- GeNH<sub>6</sub>F in R3m: PET-OMAD-S+D3(BJ) (machine-learned potential) (remark: without LO-TO splitting) maximum zone-center phonon frequency (no LO-TO splitting) 2816 1/cm
- SiSn in P3m1, +1.2% biaxial strain in the (10-10) plane: hybrid DFT (HSE06) density of states N(E) averaged over approximately E<sub>F</sub> ± 0.2 eV 0.117 states/eV per atom
- Hf<sub>2</sub>VMo<sub>2</sub> in R-3m, +2.4% uniaxial strain along [11-20]: DFT (r2SCAN) lattice parameter a 4.626 angstrom, c lattice constant 13.89 angstrom, theoretical density 11.40 g/cm^3, mean NN distance 2.684 angstrom, distance from vanadium to the closest atom in its first coordination shell 2.797 angstrom, maximum distance from V to its first-shell neighbors 3.196 angstrom
- Mg<sub>5</sub>AsP<sub>7</sub> in Cm: mTASK harmonic mean of the directional hole effective masses 0.504 m_e